With r2SCAN+rVV10, we obtain for Zn4TeSe3 in Pmm2 a density of 5.47 g/cm3, an E_compound − E_competing phases of 15 meV per atom and an E_coh of 2.91 eV per atom.